{"formula": "Ca6IrCu5As6", "sg": "P-62m", "xc": "HSE06", "calculated band gap [eV]": 0.00}
{"formula": "Li2GeSe3", "sg": "Cc, no. 9", "xc": "r2SCAN+rVV10", "calculated band gap [eV]": 1.73}
{"formula": "Zn2ScTi2NbO10", "sg": "Pbcm, no. 57", "xc": "HSE06", "calculated band gap [eV]": 4.20}
{"formula": "InSbO2F4", "sg": "P21/c, no. 14", "xc": "HSE06", "calculated band gap [eV]": 3.10}